Simulation summary

Task: estimate the optB86b-vdW result for HfSSe [C2/m] (remark: doubtful).
Answer: me* 0.43 m0